Calculated properties

1. single Mo adatom on Ru(0001) with 0.25 ML In substituted into the top layer: DFT-PBEsol (remark: not checked against measurements; the added element's arrangement is assumed) lowest hopping diffusion barrier 2.124 eV, surface exchange barrier 2.352 eV
2. monoclinic HfO2 (space group P21/c), interstitial Ru, charge +3, spin 1/2, about Ci symmetry, nucleus: Hf with 7 O at 2.03 to 2.28 Å and 1 Ru at 2.58 Å, 2.58 Å from the atom with the most spin, mean of 2 alike: PBEsol on HSE06 geometries local spin population from Voronoi analysis -0.004 electrons
3. free pair of neutral chromium and tungsten atoms, lowest-energy electronic solution found, vs. two non-interacting atoms: scalar-relativistic r2SCAN (remark: not checked against measurements; lacks spin-orbit coupling, which matters here) pair potential V(r) at r = 1 Å 120.7 eV, pair potential V(r) at r = 1.1 Å 69.36 eV, pair potential V(r) at r = 1.2 Å 38.74 eV, pair potential V(r) at r = 1.3 Å 20.49 eV, pair potential V(r) at r = 1.4 Å 9.856 eV, pair potential V(r) at r = 1.5 Å 3.939 eV
4. clean (010) surface of β-Ga<sub>2</sub>O<sub>3</sub>, C atom (in C2H3O2; bonded to 3 H and C) of reacted acetic acid (split into C2H3O2 (on Ga) and H (on O)), θ = 0.73 nm⁻²: PBEsol ΔSCF on r2SCAN+rVV10 geometries (remark: not checked against measurements; the surface is metastable, as it has a lower form; other products may be lower) C 1s XPS chemical shift referenced to the C atom bonded to C and 3 H in the free AcOH molecule -0.02 eV
5. SiC (carborundum) (space group F-43m, cubic), Na occupying an interstitial site at an APB on the (110) plane, laterally displaced from the ideal structure, net charge +1 e (e > 0): PBEsol on r2SCAN geometries (remark: not checked against measurements) E<sub>seg</sub> at the most favorable fault site, negative for attraction to the fault -0.624 eV
6. splitting of CH<sub>3</sub>CH* into CH<sub>3</sub>* and CH* on the tetragonal MoSi<sub>2</sub>(112) surface with silicon as the outermost layer: rev-vdW-DF2 (remark: not checked against measurements; the surface itself rearranges) reaction energy at infinite separation of the adsorbed species -0.73 eV
7. amorphous SiOCN network in which 11% of the atoms are hydrogen (simulation cell Si<sub>40</sub>O<sub>40</sub>N<sub>18</sub>C<sub>10</sub>H<sub>14</sub>), one NO molecule, site of lowest insertion energy in one supercell, nearest atom of the unperturbed glass 2.84 Å from its center, tightest contact O–H 2.57 Å: r2SCAN+rVV10 (remark: not checked against measurements; the glass is a bond-switching model; the search can miss sites where the gas takes an electron or reacts) dissolution energy (referenced to the free gas, negative if favorable) -0.36 eV, zero-point energy (ZPE) contribution to the energy of solution 0.02 eV
8. fcc-Rh(111)/rs-TiN(111)/fcc-Rh(111) with an N-terminated, 11-atomic-layer TiN film, films in order from the bottom, supercell of 9/7/9 surface cells, strained ≤ 1.2% to match, close-packed rows of each film at 19° then 19° to those of the film below, lower and upper leads as twin variants: DFT (r2SCAN) (remark: this method missed its lab check; an idealized interface; it has moments that may be an artifact) interface work of adhesion, TiN/top Rh 2.03 J m⁻²
9. a-In–Ga–Zn–O with cation ratio In:Ga:Zn = 5:1:3, Zn atom (neighbours O at 1.90, 1.94, 1.99 and 2.02 Å; nearest metal Zn at 2.95 Å; 2.53 Å from the defect) at interstitial H (charge +1; as a hydroxyl; nearest metals Ga at 2.4 Å, Zn at 2.5 Å, Zn at 2.6 Å, Zn at 3.1 Å and Ga at 3.2 Å): DFT (r2SCAN) (remark: not checked against measurements; a learned potential made the glass; includes a lasting rearrangement of the glass; without the cell's charged background, about 0.2 eV higher per unit of positive charge; with the core hole its sign may differ) Zn 1s binding energy shift without final-state effects, relative to the Zn average in the defect-free film 0.05 eV, defect-induced initial-state shift in the Zn 1s binding energy of the same atom 0.18 eV
10. β-Si<sub>3</sub>N<sub>4</sub>(0001) surface with OH and NH densities of 6.0 and 6.0 nm⁻², respectively, Mo(C6H6)2 adsorbed, A = 1.50 nm² per cell: rev-vdW-DF2//r2SCAN+rVV10 (remark: not checked against measurements; a structure isn't fully relaxed; the slab has a lower form) molecular ΔE<sub>ads</sub> (negative for binding) -0.60 eV
11. elementary step Al(CH<sub>3</sub>)<sub>3</sub>Cl* → Al(CH<sub>3</sub>)<sub>2</sub>Cl* + CH<sub>3</sub>* on Al<sub>3</sub>Sc(111) with mixed Al/Sc termination: harmonic transition-state theory on rev-vdW-DF2 (remark: this method missed its lab check on barriers) 300 °C reverse rate constant per site at unit coverages, log10(k/s⁻¹) 3.4
12. the gas-phase reaction InMeF2 → InMeF + F: PBE0-D3(BJ) In-F bond length to the leaving ligand in the reactant 1.944 Å, total Wiberg-Mayer bond order to the leaving ligand 0.63, relaxed force constant of the bond that breaks 327 N/m, Bader charge of the leaving ligand in the reactant -0.73 e, D<sub>e</sub> to unrelaxed fragments 468 kJ mol⁻¹
13. clean CoSi<sub>2</sub>(111) with the surface stacking sequence Si/Co/Si, C atom (bonded to 3 H and C) of intact adsorbed EtOH, θ = 0.91 nm⁻²: r2SCAN ΔSCF on r2SCAN+rVV10 geometries (remark: not checked against measurements; the hole is probably overscreened in this small cell) core-level C 1s binding-energy shift (relative to C bonded to 3 H and C in gaseous EtOH, after adding the adsorbate-free surface's work function) 0.11 eV, final-state (screening) part of the C 1s shift (relative to C bonded to 3 H and C in gaseous EtOH, after adding the adsorbate-free surface's work function) -1.83 eV
14. GaN (gallium mononitride) (space group P6<sub>3</sub>mc, hexagonal), wurtzite phase, under uniaxial tensile stress in the [2-1-13] direction: DFT (r2SCAN) (remark: not checked against measurements) engineering tensile strain at peak stress 20 %
15. Zr3Al4C6 (space group R-3m), r2SCAN structure: r2SCAN + Boltzmann transport with a constant mean free path (remark: this method missed its lab check; a component's sign depends on the scattering that is assumed; may not be converged; so anisotropic that a polycrystal's value can lie far from the mean) initial slope dρ_H/dB of the ordinary Hall resistivity for B ∥ a at 295 K (negative if electron-like) 14.1 ×10⁻¹⁰ m³/C, weak-field ordinary Hall constant at 295 K for a c-axis field (positive if hole-like) 1.84 ×10⁻¹⁰ m³/C, ordinary ⟨R<sub>H</sub>⟩ (295 K, B → 0, orientation average) 10.0 ×10⁻¹⁰ m³/C
16. non-crystalline In-Ga oxide of metal composition In:Ga = 1:1, O atom (bonded to 2 In and 1 Ga; 3.59 Å from the defect) at an O vacancy (charge +2; the missing O was bonded to 2 In and 1 Ga; nearest metals In at 2.1 Å, In at 2.7 Å, Ga at 3.0 Å, Ga at 3.1 Å and Ga at 3.2 Å): DFT (r2SCAN) (remark: such values missed their lab check; a learned potential made the glass; includes a lasting rearrangement of the glass) C_Q (e²qQ/h) of ¹⁷O 5.81 MHz, EFG tensor asymmetry 0.47
17. reaction chain-C6* → CCCCC* + C* on Si-terminated IrSi(011) (axes b < a < c), chain-C6: a chain of bare carbon atoms: r2SCAN+rVV10//rev-vdW-DF2 (remark: not checked against measurements) reaction energy at infinite separation of the adsorbed species 0.77 eV
18. gaseous borazine: r2SCAN-D4//ωB97X-D3(BJ) ionization energy (adiabatic) 9.73 eV
19. an O vacancy with added 2 H near the interface of amorphous HfO2 on amorphous In2O3, 5.4 Å into the amorphous HfO2 from interface 1: DFT (r2SCAN) (remark: one site in one model; one charge is only metastable; the passivant doesn't stay bonded at the defect; a nearby site is lower; a lower state of another sort isn't counted; the same calculation in HSE06 missed its lab check) Fermi level above the amorphous In<sub>2</sub>O<sub>3</sub> VBM at which charge states +4 and +2 have equal formation energy 1.71 eV
20. tetragonal (P42/nmc) Hf<sub>0.5</sub>Zr<sub>0.5</sub>O<sub>2</sub>:Ba with Ba at a cation-site fraction of 6.25% and compensating V_O at an O-site fraction of 3.12%, in-plane lattice fixed to the polar phase's (111) plane at -2% biaxial strain, most stable orientation of this phase, one Hf<sub>15</sub>Zr<sub>15</sub>Ba<sub>2</sub>O<sub>62</sub> special quasirandom structure: r2SCAN+rVV10 (remark: the tetragonal cell is distorted, and is tetragonal only on average) CN_eff(O) 3.3, average bond length l<sub>av</sub> of O 2.137 Å
21. the gas-phase dissociation MnCl3 → MnCl2 + Cl: CCSD(T)//ωB97X-D3(BJ) (remark: not checked against measurements) BDE(0 K) 1.51 eV
22. zinc-blende ZnS(110), with one H2S for each top Zn, a third of them split into SH and H, band of the bend of SH bonded to three Zn (mixed with the rock of SH2 bonded to Zn; bend of SH bonded to Zn; 5 modes per cell), 1.2 nm² cell: DFT-PBEsol harmonic vibrational frequency (intensity-weighted average) 583 cm-1
23. zinc-blende GaP (space group F-43m), interstitial Ru: DFT (r2SCAN) Bader charge on Ru for defect charge state q = +2 0.18 e, Bader charge on Ru for defect charge state q = +1 0.09 e, Bader charge on Ru for defect charge state q = 0 0.00 e, Bader charge on Ru for defect charge state q = -2 -0.42 e
24. gaseous Cr(O)H2, name: dihydridooxochromium: ωB97M-V//ωB97X-D3(BJ) (remark: not checked against measurements) adiabatic ionization energy (rearranged cation) 8.01 eV
25. CH<sub>2</sub>CH(O)CHC* on Ir(111): rev-vdW-DF2 (remark: this method missed its lab check) E<sub>f</sub> [CH<sub>4</sub>(g)/H<sub>2</sub>O(g)/H<sub>2</sub>(g) reference] 3.88 eV
26. Hf(NEtMe)4 adsorbed on amorphous SiO2 with 4.1 F per nm², intact molecule, surface coverage 0.69 nm^-2: HSE06-D3//r2SCAN+rVV10 (remark: not checked against measurements; one small patch, and a learned potential made the glass; the surface is metastable, as it has a lower form) E<sub>ad</sub> (negative values indicate attraction to the surface) -1.40 eV
27. one H2 molecule on free-standing monolayer h-BN with a ten-atom hole (two fused rings) whose 8 rim atoms each carry one H, the relaxed defect's two sides differ, and one is called the upper, in its physisorption well on the upper side: HSE06-D3(BJ) on r2SCAN+rVV10 geometries calculated Γ-point energy gap E<sub>g</sub> in a supercell with 94 sheet atoms 5.60 eV
28. a-In–Ga–Zn–O with cation ratio In:Ga:Zn = 4:1:1, Zn atom (bonded to 4 O at 1.95 to 2.03 Å), quenched sample no. 2, free of defects: HSE06 on r2SCAN geometries (remark: such values missed their lab check; a learned potential made the glass) ⁶⁷Zn quadrupolar coupling constant C_Q -16.9 MHz
29. fcc Rh(111) / D022 Al3Nb(112) junction, layers listed bottom to top, 13:3 commensurate supercell, up to 2.4% strain, close-packed directions misaligned by 21° between successive crystals: PBEsol + Landauer transport (remark: the same calculation in r2SCAN missed its lab check on sharp joins of pure metals; an idealized interface; sensitive to the cell, as the crystal has few channels) ASR (area-specific resistance) 8.31 fΩ m², average probability that an electron coming from the lower Rh is reflected 96.6 %, mean interface reflection probability for electrons from the upper Al<sub>3</sub>Nb 27.7 %, area-normalized Landauer conductance 0.07477 ×10¹⁵ S/m²
30. TiO<sub>2</sub> in the rutile structure with Y on 2 of the Ti sites and 1 O site left vacant in 8 formula units, most stable candidate in the search, (101) layer of P1 symmetry locked in plane to the SnO<sub>2</sub> lattice: DFT-PBEsol (remark: not checked against measurements) lowest zone-centre optical mode frequency (23-atom cell, LO–TO splitting neglected) 54 cm-1, highest optic-mode wavenumber at the Brillouin-zone centre (cell of 23 atoms, LO–TO splitting omitted) 801 cm-1
31. LaPtSn (space group P-62m), r2SCAN structure: DFT (r2SCAN) Fermi velocity averaged over the Fermi surface 4.06 ×10⁵ m/s
32. the gas-phase ion-pair formation e⁻ + CH3OO → O2⁻ + CH3⁺ + e⁻, parent molecule: methylperoxyl radical: CCSD(T)//ωB97X-D3(BJ) (remark: not checked against measurements) thermodynamic energy threshold E<sub>thr</sub> at 0 K 10.70 eV